{"formula": "o-HfO₂", "sg": "Pca2₁", "case": "(F_{O} + Ti_{Hf}) complex, charge 0, spin 1/2, on the O site with 3 Hf at a mean 2.10 Å, about C1 symmetry, nucleus: Hf with 7 O at 2.04 to 2.23 Å, 3.33 Å from the atom with the most spin", "xc": "HSE06 hybrid DFT", "remark": "hardly checked against measurements for such a metal; the electron may be partly the host's own; the isotropic part lacks core polarization", "Hf-177 isotropic HFCC [MHz]": 10.5, "dipolar ¹⁷⁷Hf hyperfine coupling constant T (A∥ = a_iso + 2T) [MHz]": -0.24}